Simulation summary

crystal & space group & case & method & remark & result \\
\hline
monoclinic CsRbLi2TiSe4 & P2, no. 3 & - & HSE06 & without LO-TO splitting & top optical phonon 418 cm⁻¹ \\
monoclinic RuAl5 & P2/m, no. 10 & - & PET-OMat-S (machine-learned potential) & - & lowest optical phonon at the zone centre (negative if imaginary) 124.5 cm⁻¹ \\
trigonal ZrMoN2 & P312, no. 149 & fixed TiMoN2 cell & r²SCAN-L & - & density of states within about 0.4 eV of the Fermi level 0.292 states/eV per atom \\
KNa3Te2 & P-4m2 & - & HLE16 & doubtful & hole mass (harmonic mean over directions) 1.748 m_e \\
rhombohedral RbGdIn2I6 & R3, no. 146 & - & HSE06 & - & volume 49.9 Å³ per atom \\
cubic NbVMo2 & F-43m, no. 216 & - & HSE06 & - & energy of formation -0.08 eV per atom \\
triclinic CaAuF5 & P-1, no. 2 & - & SevenNet-l3i5 (machine-learned potential) & - & bulk modulus 18 GPa \\
cubic YHfInGa & F-43m, no. 216 & - & SOGGA & - & volume 21.3 Å³ per atom \\